Computed values

Li7B4AsO12 [P2] by r2SCAN meta-GGA -> formation energy -2.3 eV/atom
chromic sulfide (Cr2S3) [Pnma, No. 62] by r2SCAN meta-GGA -> formation energy -1.0 eV/atom; vs expt.: Cr2S3 (phase not stated): formation enthalpy -110 kcal/mol (298 K)